CaAu10Cu2 (space group P-1), neutral Au-on-Cu antisite, 26-atom cell, from the pure elements | r²SCAN | defect formation energy: 0.2 eV